Computed values

DFT-r2SCAN run on Hf2Ni2Ir2ZnAl [P-4m2, #115] finished: CIE 1976 lightness = 69, CIELAB a* = -3, CIELAB b* = -1, chroma C* = 3
r²SCAN+rVV10 run on CuSnOS [P4/nmm] finished: CIE 1976 lightness = 41, CIELAB a* = -3, CIELAB b* = -15, chroma C* = 15